DFT results

RbWSbO6 (Ima2) by r2SCAN -> density 5.93 g/cc, signed distance to the hull of all other phases (positive above) -38 meV/atom, cohesive energy per atom 5.23 eV/atom
monoclinic Cs$_6$K$_4$Pd$_3$Pt$_2$C$_{10}$ (#12) by r2SCAN -> density 4.37 g/cc, signed distance to the hull of all other phases (positive above) 7 meV/atom, cohesive energy per atom 4.39 eV/atom
half-Heusler HfIrSb (F-43m) by r2SCAN -> density 13.09 g/cc, signed distance to the hull of all other phases (positive above) -280 meV/atom, cohesive energy per atom 6.39 eV/atom
hexagonal Cu$_3$As (#194) by r2SCAN -> density 8.60 g/cc, cohesive energy per atom 3.58 eV/atom, density of states at the Fermi level 0.236 per eV per atom; vs lab value: Cu3As (hexagonal): density = 7.85 g/cm³
rhombohedral Ti$_4$TaN$_3$ (#166) by r2SCAN -> density 7.41 g/cc, signed distance to the hull of all other phases (positive above) 34 meV/atom, cohesive energy per atom 6.65 eV/atom, density of states at the Fermi level 0.40 per eV per atom
VCoP (F-43m) by r2SCAN -> density 6.15 g/cc, cohesive energy per atom 4.83 eV/atom, density of states at the Fermi level 0.725 per eV per atom
rhombohedral Hf$_3$S$_4$ (#160) by r2SCAN -> density 8.03 g/cc, signed distance to the hull of all other phases (positive above) 119 meV/atom, cohesive energy per atom 6.07 eV/atom, density of states at the Fermi level 0.52 per eV per atom
AgVTeO6 (Cc) by r2SCAN+U -> density 5.02 g/cc, signed distance to the hull of all other phases (positive above) 27 meV/atom
orthorhombic Cu$_2$NiO$_3$ (#59) by r2SCAN+U -> density 6.61 g/cc, signed distance to the hull of all other phases (positive above) 32 meV/atom
tetragonal CeCmO$_4$ (#123) by r2SCAN -> density 9.44 g/cc, signed distance to the hull of all other phases (positive above) 9 meV/atom, cohesive energy per atom 6.55 eV/atom
NaBaInTe2 (P3m1) by r2SCAN+rVV10 -> density 4.49 g/cc, signed distance to the hull of all other phases (positive above) 144 meV/atom, cohesive energy per atom 3.33 eV/atom
cubic BaSrO$_2$ (#227) by r2SCAN+rVV10 -> density 5.63 g/cc, signed distance to the hull of all other phases (positive above) 23 meV/atom, cohesive energy per atom 5.36 eV/atom
BiVO4 (R3m) by r2SCAN -> density 5.81 g/cc, signed distance to the hull of all other phases (positive above) 127 meV/atom, cohesive energy per atom 5.04 eV/atom; vs lab value: BiVO4 (pucherite, Pbcn): density = 6.57 g/cm³ (calculated from X-ray cell)
tetragonal LiYMgWN$_4$ (#82) by r2SCAN -> density 5.92 g/cc, cohesive energy per atom 5.44 eV/atom
orthorhombic Hf$_3$RhO (#63) by PBEsol -> density 13.67 g/cc, signed distance to the hull of all other phases (positive above) -3 meV/atom, density of states at the Fermi level 0.42 per eV per atom
LiGa2AsTe2 (I-4m2) by r2SCAN+rVV10 -> density 4.94 g/cc, signed distance to the hull of all other phases (positive above) 28 meV/atom, cohesive energy per atom 3.22 eV/atom
monoclinic Ba$_2$InSb$_3$Te (#8) by r2SCAN -> density 5.75 g/cc, cohesive energy per atom 3.27 eV/atom
hexagonal Al$_3$BC (#185) by r2SCAN -> density 2.86 g/cc, signed distance to the hull of all other phases (positive above) -77 meV/atom, cohesive energy per atom 5.11 eV/atom
cubic NiGe$_2$ (#225) by r2SCAN -> density 7.39 g/cc, signed distance to the hull of all other phases (positive above) 63 meV/atom, cohesive energy per atom 4.25 eV/atom, density of states at the Fermi level 0.34 per eV per atom
LiBaMnBi3 (P4/nmm) by r2SCAN+rVV10 -> density 7.71 g/cc, signed distance to the hull of all other phases (positive above) 17 meV/atom, cohesive energy per atom 3.05 eV/atom, density of states at the Fermi level 0.25 per eV per atom
BaHf2N3 (P-3m1) by r2SCAN -> density 10.45 g/cc, signed distance to the hull of all other phases (positive above) 41 meV/atom, cohesive energy per atom 6.54 eV/atom, density of states at the Fermi level 0.19 per eV per atom
LiSbTeSe (R3m) by r2SCAN -> density 5.32 g/cc, signed distance to the hull of all other phases (positive above) 55 meV/atom, cohesive energy per atom 2.83 eV/atom
Sr3SiO5 (P4/ncc) by r2SCAN -> density 4.72 g/cc, signed distance to the hull of all other phases (positive above) 6 meV/atom, cohesive energy per atom 5.91 eV/atom
LaCuAsO (P4/nmm) by r2SCAN -> density 6.77 g/cc, signed distance to the hull of all other phases (positive above) -30 meV/atom, cohesive energy per atom 5.32 eV/atom, density of states at the Fermi level 0.37 per eV per atom
monoclinic Ac$_4$IrCSeI (#12) by r2SCAN -> density 8.32 g/cc, signed distance to the hull of all other phases (positive above) 57 meV/atom, cohesive energy per atom 5.24 eV/atom, density of states at the Fermi level 0.38 per eV per atom
tetragonal BaAgO$_2$ (#123) by r2SCAN -> density 6.87 g/cc, signed distance to the hull of all other phases (positive above) -17 meV/atom, cohesive energy per atom 4.27 eV/atom, density of states at the Fermi level 0.15 per eV per atom
rhombohedral Sc$_7$B$_8$O$_3$ (#166) by r2SCAN -> density 4.01 g/cc, signed distance to the hull of all other phases (positive above) 10 meV/atom, cohesive energy per atom 6.49 eV/atom, density of states at the Fermi level 0.27 per eV per atom
Sr2SnAsF3 (P3m1) by rev-vdW-DF2 -> density 4.60 g/cc, signed distance to the hull of all other phases (positive above) 65 meV/atom
tetragonal RhPdIn$_2$ (#123) by r2SCAN+rVV10 -> density 10.89 g/cc, signed distance to the hull of all other phases (positive above) 14 meV/atom, cohesive energy per atom 4.43 eV/atom, density of states at the Fermi level 0.48 per eV per atom
hexagonal Cu$_2$PdTe$_3$ (#194) by r2SCAN -> density 8.14 g/cc, signed distance to the hull of all other phases (positive above) 78 meV/atom, cohesive energy per atom 3.24 eV/atom, density of states at the Fermi level 0.41 per eV per atom
NF3 (I-43m) by r2SCAN+rVV10 -> density 2.14 g/cc, signed distance to the hull of all other phases (positive above) 8 meV/atom, cohesive energy per atom 2.39 eV/atom
monoclinic AgNbO$_3$ (#12) by r2SCAN -> density 5.80 g/cc, signed distance to the hull of all other phases (positive above) -19 meV/atom, cohesive energy per atom 5.66 eV/atom; vs lab value: AgNbO3 (phase not stated): density = 6.8 g/cm³ (theoretical (X-ray) density)